{"compound": "YPuBr5", "space_group": "P21/m", "method": "r2SCAN+rVV10", "magnetisation [T]": 0.33, "spin polarisation at Fermi level [%]": 100}
{"compound": "orthorhombic Ba₂SiO₄", "system": "self-trapped hole (STH)", "method": "r2SCAN", "trapping energy [eV]": 0.72, "level above valence band [eV]": 1.95, "distortion energy [eV]": 1.23, "hopping barrier [eV]": 0.09}
{"compound": "F6 Ga1 In1 Mn1", "space_group": "No. 149", "system": "(0001) face, half a plane of In termination above 3 F", "method": "r2SCAN+U", "moment within spheres of topmost atoms (Mn) [μB]": 4.24}
{"compound": "In4 Pd2 Y5", "space_group": "No. 55", "system": "(100) face, Y termination above In", "method": "r2SCAN", "tensile surface stress averaged over directions [N/m]": 1.3}
{"compound": "CuAu-type InGaAs₂", "system": "vacancy–Si complex (V_In–Si_Ga), ordered alloy phase", "method": "r2SCAN", "remark": "Si_Ga–v_In(-1) can rearrange into a lower defect; Si_Ga–v_In can rearrange into a lower defect; v_In can rearrange into a lower defect", "binding energy (positive if they attract) (Si_Ga(+1) + v_In(-2) → Si_Ga–v_In(-1)) [eV]": 0.64}
{"compound": "HfZr3O8", "space_group": "I-42m", "system": "interstitial Hf, in the growth that favours it most", "method": "r2SCAN with HSE06 band edges", "remark": "further charges may be stable", "formation energy with Fermi level in mid gap [eV]": -0.52}
{"compound": "GaSb₁₋ₓPₓ (x = 0.511)", "space_group": "No. 216", "system": "random mixed crystal", "method": "r2SCAN+rVV10", "mixing energy [meV/atom]": 55.5, "interaction parameter [eV per shared site]": 0.445, "density [g/cm³]": 5.05, "volume above Vegard's law [%]": -0.3}
{"compound": "Be1 Cd1 Se2", "space_group": "No. 33", "system": "Er incorporated on the Cd sublattice (Er_Cd), in the growth limit that most favours this defect", "method": "r2SCAN with HSE06 band edges", "remark": "further charges may be stable", "formation energy with Fermi level at valence band top (charge +1) [eV]": -0.39, "formation energy with Fermi level at valence band top (charge -1) [eV]": 5.33}
{"compound": "Sr2Ir3CuGa4", "space_group": "P-4m2", "system": "(112) surface, ending in IrGa over Sr2IrCuGa2", "method": "r2SCAN", "outer atoms move out from slab middle (Ir) [Å]": -0.15, "outer atoms move out from slab middle (Ga) [Å]": -0.27}
{"compound": "CaCrO4", "space_group": "I41/amd", "system": "(110) surface, ending in 2 O over CaCr, from the bulk band edges", "method": "r2SCAN", "ionization potential [eV]": 7.97}
{"compound": "K2 Mn1 P2 S6", "space_group": "No. 14", "system": "(010) face, K termination above S, from the bulk band edges", "method": "r2SCAN+rVV10", "ionization potential [eV]": 4.48}
{"compound": "beta-Ga₂O₃", "system": "H–S complex (Hᵢ–S_O)", "method": "HSE06", "metastable transition level above valence band (+4/+3) [eV]": 0.29, "metastable transition level below conduction band (+4/+3) [eV]": 3.90, "metastable transition level above valence band (+3/+2) [eV]": 1.84, "metastable transition level below conduction band (+3/+2) [eV]": 2.35, "metastable transition level above valence band (+2/+1) [eV]": 0.74, "metastable transition level below conduction band (+2/+1) [eV]": 3.45}
{"compound": "wurtzite AlN", "system": "Y–Ca complex (Y_Al–Ca_Al)", "method": "r2SCAN", "binding energy (positive if they attract) (Ca_Al(+1) + Y_Al(0) → Ca_Al–Y_Al(+1)) [eV]": 0.02, "binding energy (positive if they attract) (Ca_Al(0) + Y_Al(0) → Ca_Al–Y_Al(0)) [eV]": -0.05, "binding energy (positive if they attract) (Ca_Al(-1) + Y_Al(0) → Ca_Al–Y_Al(-1)) [eV]": -0.10}
{"compound": "Ba1 Cl5 Ni1", "space_group": "No. 71", "method": "r2SCAN+U+rVV10", "calculated band gap [eV]": 0.50}
{"compound": "Heusler TmAu₂In", "system": "(111) face, half a plane of In termination above Au", "method": "r2SCAN", "work function [eV]": 4.38}
{"compound": "Ag1 Bi4 F13", "space_group": "No. 82", "system": "H at an interstitial site (Hᵢ)", "method": "DD-RSH-CAM", "transition level above valence band (+1/-1) [eV]": 5.45, "transition level below conduction band (+1/-1) [eV]": 2.53}